Calculated properties

ordered Cs₁.₅Li₀.₅CdSn (C2/m) was studied in r²SCAN, where its density equals 4.27 g/cc, its energy relative to the most stable decomposition products equals 27 meV per atom and its atomisation energy per atom equals 1.83 eV atom⁻¹.
KCuS (P4/nmm) was studied in r²SCAN, where its density equals 3.67 g/cc and its atomisation energy per atom equals 3.31 eV atom⁻¹.
LiZnAs (P6₃mc) was studied in r²SCAN+rVV10, where its density equals 4.98 g/cc, its energy relative to the most stable decomposition products equals 29 meV per atom and its atomisation energy per atom equals 2.71 eV atom⁻¹. In the lab, LiZnAs (zincblende, F-43m) shows a density of 4.58 g/cm³.
Within GGA-PBE, CsNbF6 (Cmcm) is found to have a density of 2.01 g/cc, an energy relative to the most stable decomposition products of 15 meV per atom and an atomisation energy per atom of 5.02 eV atom⁻¹.
ZnMn₄O₅ (P3m1) was studied in r²SCAN+U, where its density equals 4.64 g/cc, its energy relative to the most stable decomposition products equals 32 meV per atom and its DOS(E_F) equals 0.01 per eV per atom.
LiTiOF₃ (P2₁) was studied in r²SCAN, where its density equals 3.29 g/cc, its energy relative to the most stable decomposition products equals 8 meV per atom and its atomisation energy per atom equals 5.41 eV atom⁻¹.
Within r²SCAN+U, LiMn₂AlO₆ (R3) is found to have a density of 4.46 g/cc and an energy relative to the most stable decomposition products of 12 meV per atom.
Ca₃AsBr₃ (Pm-3m) was studied in GGA-PBE, where its density equals 3.42 g/cc, its energy relative to the most stable decomposition products equals -13 meV per atom and its atomisation energy per atom equals 3.62 eV atom⁻¹.
SnVO(PO₄) (P-1) was studied in r²SCAN+U, where its density equals 4.60 g/cc and its energy relative to the most stable decomposition products equals -3 meV per atom.
β-InSe (P6₃/mmc) was studied in rev-vdW-DF2, where its density equals 5.36 g/cc and its energy relative to the most stable decomposition products equals -20 meV per atom. In the lab, it shows a density of 5.55 g/cm³ (hexagonal).
Within r²SCAN+rVV10, SrLuAuTe₃ (Cmcm) is found to have a density of 7.92 g/cc, an energy relative to the most stable decomposition products of 33 meV per atom and an atomisation energy per atom of 4.29 eV atom⁻¹.
SrZnGe (P6₃/mmc) was studied in GGA-PBE, where its density equals 4.99 g/cc, its energy relative to the most stable decomposition products equals -78 meV per atom, its atomisation energy per atom equals 2.69 eV atom⁻¹ and its DOS(E_F) equals 0.18 per eV per atom.
V₅F₁₂ (P2) was studied in r²SCAN+U, where its density equals 3.87 g/cc.
Within r²SCAN+rVV10, PtRhTe₂ (R3m) is found to have a density of 10.21 g/cc, an atomisation energy per atom of 4.51 eV atom⁻¹ and a DOS(E_F) of 0.54 per eV per atom.
FePt₅P (P4/mmm) was studied in r²SCAN, where its density equals 16.86 g/cc, its energy relative to the most stable decomposition products equals -24 meV per atom, its atomisation energy per atom equals 5.61 eV atom⁻¹ and its DOS(E_F) equals 0.27 per eV per atom.
Within r²SCAN+rVV10, Sr(H2PO2)2 (C2/c) is found to have a density of 2.73 g/cc, an energy relative to the most stable decomposition products of 39 meV per atom and an atomisation energy per atom of 4.36 eV atom⁻¹.
InGaSe2 (R3m) was studied in r²SCAN+rVV10, where its density equals 5.28 g/cc, its energy relative to the most stable decomposition products equals 29 meV per atom and its atomisation energy per atom equals 3.41 eV atom⁻¹.
KAlGe3O8 (P42/m) was studied in r²SCAN+rVV10, where its density equals 5.10 g/cc, its energy relative to the most stable decomposition products equals -31 meV per atom and its atomisation energy per atom equals 5.31 eV atom⁻¹. When KAlGe3O8 (paracelsian type, Pnma) is measured, the density is 3.34 g/cm³.
orthorhombic perovskite NaMnF₃ was studied in r²SCAN+U+rVV10, where its density equals 3.60 g/cc and its energy relative to the most stable decomposition products equals -8 meV per atom. As measured, it has a density of 3.48 g/cm³.
Eu₂GeS₄ (P2₁/m) was studied in r²SCAN+rVV10, where its density equals 4.91 g/cc, its energy relative to the most stable decomposition products equals 67 meV per atom and its atomisation energy per atom equals 4.58 eV atom⁻¹. Experiment gives Eu2GeS4 (P21/m) a density of 4.8 g/cm³ (Sr2GeS4 type, X-ray density).
Within GGA-PBE, Hf2BSe (P63/mmc) is found to have a density of 10.89 g/cc, an energy relative to the most stable decomposition products of -75 meV per atom, an atomisation energy per atom of 6.47 eV atom⁻¹ and a DOS(E_F) of 0.44 per eV per atom.
MnAg₄ (P-3m1) was studied in r²SCAN, where its density equals 9.48 g/cc, its atomisation energy per atom equals 2.90 eV atom⁻¹ and its DOS(E_F) equals 0.31 per eV per atom.
K₄IrO₄ (C2/m) was studied in r²SCAN, where its density equals 4.02 g/cc, its energy relative to the most stable decomposition products equals -93 meV per atom and its atomisation energy per atom equals 3.83 eV atom⁻¹.
BaCoSi2O6 (C2/c) was studied in r²SCAN+U, where its density equals 4.07 g/cc and its energy relative to the most stable decomposition products equals 37 meV per atom.
Within r²SCAN+rVV10, BiAs₃Te₆ (Cm) is found to have a density of 6.43 g/cc, an energy relative to the most stable decomposition products of 24 meV per atom and an atomisation energy per atom of 2.72 eV atom⁻¹.
KCu₃O₄ (P4/mmm) was studied in r²SCAN+rVV10, where its density equals 4.42 g/cc.
Within r²SCAN, AuCd (P-31m) is found to have a density of 12.94 g/cc, an energy relative to the most stable decomposition products of 38 meV per atom, an atomisation energy per atom of 2.42 eV atom⁻¹ and a DOS(E_F) of 0.34 per eV per atom. As measured, AuCd (trigonal, P31m) has a density of 14.02 g/cm³ (298 K, X-ray density, X-ray diffraction).
Within r²SCAN, Ba₂ErNbO₆ (Fm-3m) is found to have a density of 7.02 g/cc.
Within r²SCAN, MnGa₂As₃ (Imm2) is found to have a density of 5.04 g/cc, an energy relative to the most stable decomposition products of 127 meV per atom, an atomisation energy per atom of 3.24 eV atom⁻¹ and a DOS(E_F) of 0.26 per eV per atom.
Within r²SCAN+U, Rb2NiScF6 (I4/mmm) is found to have a density of 4.02 g/cc and an energy relative to the most stable decomposition products of 146 meV per atom.
Within GGA-PBE, PbZrS₃ (Pnma) is found to have a density of 5.20 g/cc, an energy relative to the most stable decomposition products of 2 meV per atom and an atomisation energy per atom of 4.82 eV atom⁻¹.
(NH₄)₂B₄O₇·2H₂O (Fdd2) was studied in r²SCAN+rVV10, where its density equals 1.66 g/cc, its energy relative to the most stable decomposition products equals 5 meV per atom and its atomisation energy per atom equals 4.74 eV atom⁻¹.